{"formula": "wurtzite Al0.67Sc0.33N with As on 8.33% of the anion sites", "case": "stress-free, one quasi-random Al32Sc16N44As4 cell", "xc": "r2SCAN+rVV10", "mean Z* of As normal to the c axis [e]": -2.04, "mean Born effective charge of arsenic parallel to the c axis [e]": -2.90}